{"compound": "B4Ti3", "space_group": "No. 71", "method": "isotropic Eliashberg theory in r2SCAN", "superconducting temperature by isotropic Eliashberg theory [K]": 0.0}
{"compound": "Zr4In5", "space_group": "I4/mmm", "method": "isotropic Eliashberg theory in r2SCAN", "superconducting temperature by isotropic Eliashberg theory [K]": 6.2}